DFT results

1. rhombohedral Rh₄Ru in R3̄m, No. 166: r2SCAN average DOS within approximately ±0.2 eV of the Fermi level 1.151 states/eV per atom
2. orthorhombic In₂NiYb in Cmcm, No. 63, ε_[010] = -3%, uniaxial: r2SCAN+SOC average DOS within approximately ±0.2 eV of the Fermi level 3.365 states/eV per atom
3. tetragonal Cu₂O₅Ru in I4mm, No. 107: mBEEF average DOS within approximately ±0.2 eV of the Fermi level 0.230 states/eV per atom
4. tetragonal Al₈Au in I4/mmm, No. 139, -0.75% (100) biaxial strain: r2SCAN average DOS within approximately ±0.2 eV of the Fermi level 0.304 states/eV per atom, strain energy 1.050 meV atom⁻¹, ⟨σ_∥⟩ (tension positive) -1.545 GPa
5. Fe2Pd3Ni3 in Pmmm, -1% biaxial strain in the (001) plane: LDA average DOS within approximately ±0.2 eV of the Fermi level 0.866 states/eV per atom, spin polarisation near the Fermi level -62.42 %, largest on-site spin moment 2.995 Bohr magnetons, MAE per atom (> 0 for easy axis) 0.036 meV atom⁻¹, MAE per unit volume (positive for easy-axis anisotropy) 0.483 MJ/m³, orbital magnetic moment of the most magnetic element 0.063 Bohr magnetons
6. orthorhombic Ag₂Ca in Imma, No. 74, +1% (001) biaxial strain: r2SCAN (remark: doubtful: the k-mesh, or the interpolation on it, may be too coarse) average DOS within approximately ±0.2 eV of the Fermi level 0.372 states/eV per atom
7. tetragonal Cl₄Cs₂I₂Nb in I4/mmm, No. 139: HISS+SOC (remark: doubtful: the average over energy may be far from the value at the Fermi level itself, and can even change the other way) average DOS within approximately ±0.2 eV of the Fermi level 0.560 states/eV per atom
8. tetragonal Nb₈Ti in I4/mmm, No. 139, (100)-plane biaxial strain: -3.6%, cell clamped out of plane: r2SCAN average DOS within approximately ±0.2 eV of the Fermi level 1.381 states/eV per atom, strain energy 57.82 meV atom⁻¹, ⟨σ_∥⟩ (tension positive) -15.67 GPa
9. tetragonal MgNi₄Si₃Y₂ in P4̄m2, No. 115: PBEsol+SOC average DOS within approximately ±0.2 eV of the Fermi level 0.661 states/eV per atom
10. monoclinic Ga₄La₅ in C2/m, No. 12: HSE06 average DOS within approximately ±0.2 eV of the Fermi level 0.588 states/eV per atom
11. tetragonal Ag₂Pd₅Te in I4mm, No. 107, ε_[001] = +1.2%, uniaxial: PBEsol average DOS within approximately ±0.2 eV of the Fermi level 0.498 states/eV per atom, strain energy 0.553 meV atom⁻¹, axial stress under uniaxial loading (tensile positive) 0.817 GPa
12. rhombohedral AlCu₂Sr₂ in R3̄m, No. 166, -2.4% (0001) biaxial strain: optB88-vdW average DOS within approximately ±0.2 eV of the Fermi level 0.653 states/eV per atom